Calculated properties

1. rhodium silicide (RhSi) (No. 62), Ga dopant on a Rh site (Ga<sub>Rh</sub>): r2SCAN meta-GGA (remark: not checked against measurements) defect formation energy of dissolved Ga, chemical potentials fixed by bulk Ga and bulk Rh 2.40 eV
2. cristobalite-like germanium diselenide (No. 122), Pd interstitial (Pd<sub>i</sub>): r2SCAN+rVV10 Bader charge on Pd for defect charge state q = +2 0.23 e, Bader charge on Pd for defect charge state q = +1 0.18 e, Bader charge on Pd for defect charge state q = 0 0.02 e
3. β-gallium(III) oxide (No. 12), defect pair of a Sn dopant on a Ga site and a N dopant on an O site (Sn<sub>Ga</sub>–N<sub>O</sub>), lowest-energy structure taken separately for each charge: DD-r2SCAN (remark: the pair may not be bound; not checked against measurements) charge-state +2 relaxation volume, Fermi level pinned to the valence band edge 9.9 Å3, relaxation volume for q = +2, E<sub>F</sub> at the CBM 24.2 Å3, dE_f/dε_∥ ((001) biaxial strain, tension positive, charge state +2, E<sub>F</sub> = E<sub>VBM</sub>) -314 meV/%, dE_f/dε (uniaxial stress ∥ [100], tensile ε > 0, q = +2, E<sub>F</sub> = E<sub>VBM</sub>) -138 meV/%
4. Ge (Fd-3m) with Zn on 3.12% of the Ge sites (1.4×10²¹ cm⁻³), periodic array of neutral dopants, at the undoped r2SCAN lattice, no spin-orbit coupling, conduction band edge taken at L: LAK on r2SCAN geometries (remark: not checked against measurements) height of the zone-center valley above the bottom of the conduction band in the pure host 0.032 eV, Gamma-valley energy shift with respect to the CB edge due to doping 0.022 eV, E<sub>c</sub>(0.81 ΓX) − E<sub>CBM</sub> in the undoped host 0.301 eV, energy shift upon doping of the conduction valley at 0.81 of the Γ–X distance, measured from the band edge -0.015 eV
5. reaction Al(C2H5)2(EtCp)* → Al(C2H5)2* + (EtCp)* on Al/Ir-terminated IrAl(110): harmonic transition-state theory on RPBE//rev-vdW-DF2 (remark: an adsorbate's ring lies on the surface, and has nearly left its metal) log10(k<sub>1</sub>/s⁻¹), forward step, T = 200 °C 6.3, log10(k<sub>1</sub>/s⁻¹), forward step, T = 300 °C 7.5, log10(k<sub>1</sub>/s⁻¹), forward step, T = 400 °C 8.4
6. amorphous In-Zn oxide (In:Zn = 1:2), O atom (bonded to 4 Zn; to 1 In and 4 Zn without the defect; 3.77 Å from the defect) at an O vacancy holding two H (charge 0; as two H on metals; the missing O was bonded to 1 In and 3 Zn; nearest metals Zn at 1.9 Å, Zn at 2.0 Å, In at 2.1 Å, Zn at 2.7 Å and Zn at 2.9 Å): HSE06 on r2SCAN geometries (remark: such values missed their lab check; a learned potential made the glass) ¹⁷O quadrupole coupling constant (C_Q) 2.97 MHz
7. cubic Y2O3 (Ia-3), Hf on Y's site next to interstitial H, charge +1, spin 1/2, on the Y site with 6 O at a mean 2.28 Å, about C1 symmetry, nucleus: O with 4 Y at 2.26 to 2.33 Å and 1 H at 2.48 Å, 2.48 Å from the atom with the most spin: r2SCAN on HSE06 geometries (remark: this charge is never the stable one) eQV_zz/h at the ¹⁷O nucleus -1.17 MHz, ∫(ρ↑ − ρ↓) dV over the atom's Voronoi cell 0.058 electrons
8. BN (F-43m), recoiling N atom, bonded to 4 B, 184-atom cell at 0 K, kicked about 3° off [111], 68° from pointing at a bonded neighbour, on a line that passes 0.2 Å from the B atom 4.7 Å ahead, one trajectory after a recoil of 32.6 eV: r2SCAN molecular dynamics elapsed time t at peak PE 34.4 fs, recoil atom displacement at peak potential energy 2.66 Å, B–B distance of closest approach in the simulation cell 2.17 Å, minimum B–N distance reached in the cell 1.23 Å, N–N distance of closest approach in the simulation cell 1.22 Å
9. zinc-blende InP (F-43m), N on P's site next to O on P's site, charge 0, spin 1/2, about Cs symmetry, nucleus: O with 3 In at 2.19 to 2.20 Å, part of the defect, 3.15 Å from the atom with the most spin: DD-PBE0 on HSE06 geometries isotropic ¹⁷O hyperfine constant A<sub>iso</sub> -99.3 MHz, anisotropic part b of the ¹⁷O hyperfine interaction (A∥ = a<sub>iso</sub> + 2b) -5.12 MHz, eQV_zz/h at the ¹⁷O nucleus 5.53 MHz, ∫(ρ↑ − ρ↓) dV over the atom's Voronoi cell 0.075 electrons
10. tetragonal STO, defect pair of an O monovacancy and an Al dopant on a Ti site (V<sub>O</sub>–Al<sub>Ti</sub>), charge +1, on the O site with 2 Ti at 1.96 Å and 4 Sr at 2.76 Å, atom: O with 1 Al at 1.78 Å, 1 Ti at 1.93 Å and 4 Sr at 2.75 to 2.80 Å, 1.8 Å from the defect: HSE06 ΔSCF on r2SCAN geometries (remark: such values missed their lab check) O 1s binding energy shift with respect to the corresponding site in the pristine bulk 0.36 eV, O 1s XPS chemical shift vs. the mean of all oxygen sites in the defect-free crystal 0.37 eV
11. initially bare amorphous InGaZnO<sub>4</sub> surface modified by 0.9 added HBr per nm², recoil ejection of Br from the surface, Br knocked outward at 0° to the surface normal, no atom higher, 2 Br-Zn bonds to the substrate, 1.16 nm² supercell at 0 K: PBEsol on r2SCAN geometries (remark: not checked against measurements; not converged with the k-mesh; a learned potential made the glass) E<sub>removal</sub> (neutral Br to infinite separation, unrelaxed) 4.14 eV
12. bare Cu(111) surface, Ni atom (bonded to 4 C, and to 3 Cu of the surface) of intact adsorbed Ni(CO)4, at a coverage of 1.14/nm²: r2SCAN ΔSCF on r2SCAN+rVV10 geometries (remark: its lab check passed, but had no case like this; its calibration, in a metal, may not carry over; less sure for a transition metal in a compound) Ni 2p3/2 BE (vs. E<sub>F</sub>, one-point calibration to experiment) 854.27 eV
13. In-Ga-Zn oxide (amorphous, 1:1:2 metal atomic ratio), O atom (bonded to 1 In, 1 Ga and 2 Zn; 2.91 Å from the defect) at an O vacancy holding one H (charge -1; as H on metal; the missing O was bonded to 1 In, 1 Ga and 2 Zn; nearest metals In at 1.7 Å, Zn at 2.1 Å, Zn at 2.2 Å, Ga at 2.6 Å and Ga at 3.5 Å): HSE06 on r2SCAN geometries (remark: such values missed their lab check; a learned potential made the glass; metals trap two of the electrons, and in HSE06 such forms are almost never as stable as charge +1) ¹⁷O quadrupole coupling constant (C_Q) 4.43 MHz
14. amorphous ternary oxide containing indium and gallium in a mole ratio of 1 to 5, In atom (with a share of the trapped electrons; neighbours O at 2.12, 2.13, 2.13 and 2.51 Å; nearest metal Ga at 2.53 Å; 3.01 Å from the defect) at interstitial H (charge -1; as a hydroxyl; nearest metals Ga at 2.2 Å, Ga at 2.4 Å, In at 2.7 Å, In at 3.0 Å and Ga at 3.2 Å): r2SCAN meta-GGA (remark: such values missed their lab check, which had only other elements; a learned potential made the glass; metals trap two of the electrons, and in HSE06 such forms are almost never as stable as charge +1; includes a lasting rearrangement of the glass) ¹¹⁵In quadrupole coupling C_Q (eQV_zz/h) -285 MHz, asymmetry parameter η of the electric field gradient tensor 0.26
15. amorphous ternary oxide containing indium and gallium in a mole ratio of 3 to 1, O atom (bonded to 3 In and 1 Ga; 3.97 Å from the defect) at interstitial H (charge +1; as a hydroxyl; nearest metals In at 2.7 Å, In at 2.7 Å, In at 2.8 Å, In at 2.9 Å and In at 3.0 Å): r2SCAN meta-GGA (remark: not checked against measurements; a learned potential made the glass; includes a lasting rearrangement of the glass; without the cell's charged background, about 0.2 eV higher per unit of positive charge; with the core hole its sign may differ) initial-state ΔBE(O 1s) vs. the O mean in the defect-free film 0.24 eV, O 1s BE shift (initial state only, same atom, defective minus pristine) 0.04 eV
16. interstitial H near the HfO<sub>2</sub>–GaAs(001) interface (Ga-terminated GaAs), 2.5 Å into the GaAs from interface 2, the lower cation-terminated (001) face of GaAs against HfO2, bonded to 1 As at charge +1, bonded to 1 Ga at charge -1: HSE06 hybrid DFT (remark: one site in one model; its depth differs with its charge; this method missed its lab check; includes rebonding) mass-weighted displacement ΔQ between charge states +1 and -1 15.9 amu^½ Å
17. reaction (Cp)* → cyclo[CCHCHCHCH]* + H* on Ni-terminated δ-Ni2Si(100) (axes b < a < c) precovered with 15.3 Si per nm², surface cell area 1.05 nm²: harmonic transition-state theory on r2SCAN+rVV10//rev-vdW-DF2 (remark: the same calculation in rev-vdW-DF2 missed its lab check on clean surfaces' barriers; the barrier may be too high, as the path starts above the reactants' lowest state) log10 of the reverse rate constant in s⁻¹ at 300 °C, per site at unit coverages 0.5
18. gaseous MnCp(CO)2(NCMe), name: (acetonitrile)dicarbonyl(cyclopentadienyl)manganese: binary-encounter-Bethe (BEB) theory on Hartree-Fock orbitals with an ωB97M-V threshold (remark: not checked against measurements) electron-impact ionisation rate coefficient for Maxwellian electrons at kT = 2 eV 1.3e-15 m³/s, electron-impact ionisation rate coefficient for Maxwellian electrons at kT = 3 eV 6.7e-15 m³/s, electron-impact ionisation rate coefficient for Maxwellian electrons at kT = 5 eV 3.4e-14 m³/s, electron-impact ionisation rate coefficient for Maxwellian electrons at kT = 10 eV 1.7e-13 m³/s
19. stepped Ir(211) with one Ir atom at a depth of 4.6 Å replaced by H, H at the side of the vacancy, vacancy formation included: rev-vdW-DF2 (remark: this method missed its lab check on pure metals) substitution energy of H for Ir, H from gaseous ½ H<sub>2</sub>, Ir returned to solid Ir 2.05 eV
20. reaction Rh(EtCp)(CO)2* → Rh(EtCp)(CO)* + CO* on Rh(111) precovered with 7.6 CO per nm², surface cell area 1.57 nm²: optB88-vdW//rev-vdW-DF2 (remark: the same calculation in rev-vdW-DF2 missed its lab check on clean surfaces' barriers) forward activation barrier from the adsorbed reactant 0.06 eV, change in apparent activation energy relative to the clean surface, both measured from the gas phase 0.37 eV
21. In-Ga-Zn oxide (amorphous, 3:2:1 metal atomic ratio), O atom (bonded to 1 In and 2 Ga; 2.56 Å from the defect) at interstitial H (charge -1; as H on metal; nearest metals In at 1.8 Å, Ga at 2.4 Å, Ga at 2.9 Å, In at 2.9 Å and Zn at 3.0 Å): r2SCAN meta-GGA (remark: such values missed their lab check; a learned potential made the glass; usually not the lowest form at this charge) ¹⁷O quadrupole coupling constant (C_Q) 5.77 MHz, asymmetry parameter η of the electric field gradient tensor 0.24
22. α-AlF<sub>3</sub> (11-20), reaction Al* + 3 F* + 2 SiI4(g) → Al vacancy + AlFI2(g) + 2 SiFI3(g) at a top Al atom (originally bonded to 5 F), 1.39 nm² surface cell: rev-vdW-DF2//r2SCAN+rVV10 (remark: r2SCAN+rVV10 missed its lab check on which materials etch) overall reaction energy per removed atom 3.21 eV
23. PtAl2 (Fm-3m), Os migration by the vacancy mechanism, on Al's site, paired with a vacancy of Al, rich limits set by the pure elements or spontaneous vacancies, ignoring other compounds: PBEsol on r2SCAN geometries (remark: the same calculation in r2SCAN missed its lab check; diffusion in real samples may be far faster) activation energy for diffusion including vacancy formation in the platinum-rich limit 2.67 eV, activation energy for diffusion including vacancy formation in the aluminum-rich limit 3.96 eV
24. adsorbed AlCl3 on Al3Sc(111) (mixed Al/Sc termination, Cl precoverage 8.6 nm⁻²), simulation cell of 1.16 nm² in the surface plane: r2SCAN+rVV10//rev-vdW-DF2 (remark: the same calculation in rev-vdW-DF2 missed its lab check on clean surfaces; an adsorbed state may be short-lived; it binds differently on the clean surface) shift in adsorption energy vs. the clean surface (positive if weaker) 1.47 eV
25. amorphous ternary oxide containing indium and zinc in a mole ratio of 2 to 1, O atom (bonded to 3 In and 1 Zn; 3.26 Å from the defect) at interstitial H (charge +1; as a hydroxyl; nearest metals Zn at 2.4 Å, In at 2.8 Å, In at 2.8 Å, In at 2.9 Å and In at 3.2 Å): r2SCAN meta-GGA (remark: not checked against measurements; a learned potential made the glass; without the cell's charged background, about 0.2 eV higher per unit of positive charge; with the core hole its sign may differ) initial-state ΔBE(O 1s) vs. the O mean in the defect-free film 0.34 eV, O 1s BE shift (initial state only, same atom, defective minus pristine) 0.12 eV
26. ordered Hf<sub>0.5</sub>Zr<sub>0.5</sub>O<sub>2</sub> (No. 7), C dopant on an O site (C<sub>O</sub>), on the O sublattice with 2 Hf and 2 Zr neighbours, average bond length 2.19 Å, total magnetization 1 μB for q = +5 and 0 μB for q = +4: HISS (remark: it has rearranged away from the named sites; one charge is never the lowest (negative U); an unsure charge correction; a lower structure may be missing; the host also self-traps holes; such barriers missed their lab check, and real ones can be far lower) classical h⁺ capture barrier (CCD curve crossing, q<sub>initial</sub> = +4) 0.07 eV, Marcus barrier for hole capture in charge state +4 0.06 eV
27. pristine (101) facet of anatase TiO<sub>2</sub>, B atom (bonded to 3 F, and to O of the surface) of intact adsorbed BF3, at a coverage of 0.86/nm²: PBEsol ΔSCF on r2SCAN+rVV10 geometries (remark: not checked against measurements) ΔBE(B 1s) vs. gas-phase BF<sub>3</sub> (reference B bonded to 3 F) -3.83 eV
28. clean cobalt (0001) surface, ordered monolayer of the carboxylic acid C7HF5O2 (R-COOH → RCOO* + ½ H2, R = pentafluorophenyl), 2.72 molecules/nm², 1 per cell: rev-vdW-DF2 mean number of surface anchoring bonds 2 per molecule, mean O_ads–Co_surf bond length 1.96 Å
29. clean Ge(100)-p(2×2) with buckled dimers, F atom (bonded to Ge of the surface; one of 2 alike) of the adsorbed product of the step WF5* → WF4* + F* (earlier: WF6 dissociates at its bond to F), at a coverage of 0.78/nm²: r2SCAN on r2SCAN+rVV10 geometries (remark: the product may have lower forms; less sure, as electrons probably drifted into a level that the hole pulls down) Bader charge on F in the core-hole state, including the charge of the hole 0.00 e, number of electrons gained by the adsorbate on core-hole formation from Bader analysis, which overestimates the charge transfer 0.20
30. bare Ru(0001) surface, surface Ru atom (bonded to 9 Ru, and to C of the adsorbate; level with the adsorbate-free surface's top heavy atom; one of 9 alike) beside the adsorbed product of the step AlMe2* → AlMe* + Me* (earlier: AlMe3 monomer dissociates at its bond to Me), at a coverage of 0.99/nm²: RPBE ΔSCF on r2SCAN+rVV10 geometries (remark: its lab check passed, but had no case like this; one Me had left the Al atom beforehand, which the equation doesn't show; the product may have lower forms) Ru 3d5/2 BE (vs. E<sub>F</sub>, one-point calibration to experiment) 279.80 eV, ruthenium 3d5/2 core-electron binding energy shift (ΔCEBE) from the same level in the substrate -0.19 eV
31. amorphous Si<sub>2</sub>N<sub>2</sub>O terminated with 1.7 NH<sub>2</sub>, 3.4 OH and 3.4 NH per nm², O atom (in C2HF3O2; bonded to C, and to Si of the surface) of reacted CF3COOH (inserted into a surface Si-N bond), at a coverage of 0.85/nm²: PBEsol ΔSCF on r2SCAN+rVV10 geometries (remark: not checked against measurements; one small patch, and a learned potential made the glass; the surface is metastable, as it has a lower form; other products may be lower) O 1s binding energy shift relative to O bonded to C in gas-phase CF<sub>3</sub>COOH -1.95 eV
32. In<sub>2</sub>S<sub>3</sub> bilayer (α-In<sub>2</sub>Se<sub>3</sub> type) with the upper layer fourfold side up on the lower layer fourfold side down, sliding from AbBcA BaCcB to AbBcA CbAaC, in-plane lattice strained +4% along both axes, site letters run upward, cations lowercase and anions uppercase: optB86b-vdW (remark: the same calculation in r2SCAN+rVV10 missed its lab check) domain wall width w<sub>shear</sub> (FK model) 2.70 nm